{"formula": "VCr₂O₆", "sg": "No. 60", "xc": "r²SCAN+U", "chromium 3d occupation number per atom": 4.0, "mean energy of the filled chromium 3d states measured from the Fermi level [eV]": -3.11, "vanadium 3d occupation number per atom": 2.8, "mean energy of the filled vanadium 3d states measured from the Fermi level [eV]": -4.61, "oxygen 2p occupation number per atom": 4.8, "mean energy of the filled oxygen 2p states measured from the Fermi level [eV]": -3.94}